Calculations on monoclinic AlAsGa3Sb3 (No. 8) with r²SCAN yield an energy of formation of -0.28 eV/atom.
Calculations on cubic palladium (No. 225) with PBE yield a bulk modulus of 171 GPa. Experimentally, Pd (Fm-3m) has a bulk modulus of 180.8 GPa (298 K, isothermal).
Calculations on rhombohedral O2SnZn (No. 160) with MACE-MPA-0 (machine-learned potential) yield a lowest optical phonon at the zone centre (negative if imaginary) of 57.99 cm⁻¹.
With rev-vdW-DF2, we obtain for hexagonal Mo3O8W (No. 187) (uniaxial strain ε = +2% along [1-100]) a volume of 11.6 Å³/atom.
With PBEsol, we obtain for tetragonal CoFe2Ni (No. 99) a net moment of 1.92 μB/atom.
Calculations on β-Si3N4 (P63/m) (-1% biaxial strain in the (0001) plane) with GFN1-xTB (tight binding) yield a mean electron mass of 1.30 m_e. In the lab, Si3N4 (amorphous) shows an electron mass of 0.5 m_e (film, approximate value).
Calculations on Ga2AlSbAs2 (Cm) (+1% biaxial strain in the (001) plane) with LDA yield a volume of 24.3 Å³/atom.
With HSE06@PBE, we obtain for monoclinic Pt2S7SeSn2 (No. 8) (uniaxial strain ε = -3% along [010]) a computed band gap of 1.42 eV.
Calculations on Ga3AlO6 (Cm) (-2.4% uniaxial strain along [010]) with PET-OMAD-S (machine-learned potential) yield an energy relative to the unstrained cell of 5.502 meV/atom and a uniaxial stress, positive in tension of -7.166 GPa.
Calculations on CdHg5Te6 (P31m) with LAK yield a volume of 38.0 Å³/atom.
With PBEsol, we obtain for Mn3PtAu2Sb3 (P3m1) a net moment of 1.52 μB/atom.
With SCAN, we obtain for AuZn3 (R-3m) (remark: doubtful: it includes the strain energy of another functional's geometry) an energy of formation of -0.02 eV/atom. As measured, AuZn3 (Pm-3n) has a formation enthalpy of -93.8 kJ/mol (298 K).
With PBE+D4, we obtain for cubic CsLi2Sb (No. 225) a volume of 27.5 Å³/atom.
Calculations on hexagonal C2SiTa (No. 186) (uniaxial strain ε = +4.5% along [1-100]) with PBE yield a lattice constant a of 3.315 Å, a lattice constant c of 11.02 Å, a density of 7.587 g/cm³, a mean distance to the nearest neighbour of 1.974 Å, a shortest distance from Si to its first shell of neighbours of 1.941 Å and a longest distance from Si to its first shell of neighbours of 2.009 Å.
Calculations on tetragonal AgAl3 (No. 123) (under biaxial strain of -3% in the (001) plane, other dimensions fixed) with PBE yield an energy relative to the unstrained cell of 21.97 meV/atom and a mean in-plane stress, positive in tension of -7.574 GPa.
Calculations on Cd4SSe2Te (Pm) (+2% biaxial strain in the (001) plane, other dimensions held) with Stillinger-Weber (force field) yield an energy relative to the unstrained cell of 8.412 meV/atom and a mean in-plane stress, positive in tension of 2.301 GPa.
Calculations on HfTi3O8 (Pmmm) (+1.6% uniaxial strain along [010], other dimensions held) with GFN1-xTB (tight binding) yield an energy relative to the unstrained cell of 2.135 meV/atom and a uniaxial stress, positive in tension of 4.299 GPa.
With PBE, we obtain for trigonal Al3La2LuO9 (No. 164) a mean electron mass of 0.55 m_e.
With LDA, we obtain for HgZn2S2Se (P3m1) a mean electron mass of 0.07 m_e.
Calculations on tetragonal GdSn3 (No. 123) with WC yield a density of states within about 0.4 eV of the Fermi level of 0.733 states/eV per atom and a largest spin moment on one atom of 6.896 μB.
Calculations on orthorhombic Ge2HfTi (No. 65) with PBEsol yield a density of states within about 0.2 eV of the Fermi level of 0.480 states/eV per atom and a mean Fermi velocity of 3.831 10⁵ m/s.
Calculations on orthorhombic CoHgTb (No. 62) with PBE yield a volume of 20.0 Å³/atom.
With r²SCAN, we obtain for monoclinic CNTa2W2 (No. 10) (uniaxial strain ε = +0.75% along [100]) a longest distance from Ta to its first shell of neighbours of 2.163 Å and a mean transverse strain of -0.301 %.
With PBEsol, we obtain for a 2D sheet of GeMgO4Sn2 (uniaxial strain of +0.8% parallel to the shortest primitive vector) (remark: doubtful) an ionization energy of 4.63 eV.
With PET-OMAD-S (machine-learned potential), we obtain for trigonal Ge2PbSi (No. 156) a volume of 26.0 Å³/atom.
With PBEsol, we obtain for MgIn2HfO6 (P-3m1) (+1.5% uniaxial strain along [11-20]) a mean electron mass of 0.30 m_e.
Calculations on monoclinic Hf2Mo2S3Te5 (No. 6) with r²SCAN+D3(BJ) yield an energy of formation of -0.74 eV/atom.
Calculations on cubic barium titanate (-4.5% (110) biaxial strain) with GLLB-SC yield a hole mass (harmonic mean over directions) of 0.689 m_e.
Calculations on cubic AlTa (No. 221) with PBEsol yield a volume of 16.4 Å³/atom.
With PBE, we obtain for trigonal Ag5O6PbSn (No. 149) (uniaxial strain ε = -0.75% along [11-20]) a density of states within about 0.4 eV of the Fermi level of 0.125 states/eV per atom, an energy relative to the unstrained cell of 0.186 meV/atom and a uniaxial stress, positive in tension of -0.567 GPa.
Calculations on orthorhombic AlNb2O8Sc (No. 21) (under biaxial strain of +3.6% in the (010) plane, other dimensions fixed) with PET-OMat-S (machine-learned potential) yield an energy relative to the unstrained cell of 41.15 meV/atom and a mean in-plane stress, positive in tension of 13.00 GPa.
With PBE, we obtain for trigonal LuO3Y (No. 156) (uniaxial strain ε = -0.5% along [11-20]) an energy relative to the unstrained cell of 0.066 meV/atom and a uniaxial stress, positive in tension of -0.279 GPa.